DFT results

1. aqueous [Rh(C6H5N3)(H2O)5]³⁺, octahedral, singlet, ligand bound by 1 ring N, protonated at ring N; ligand, in any protonation state: benzotriazole: B3LYP-D4/C-PCM with no outer waters Rh–N(ring) bond length 1.998 angstrom, shortest Rh–O(aqua) bond length 2.041 angstrom, maximum Rh–O distance to coordinated water 2.084 angstrom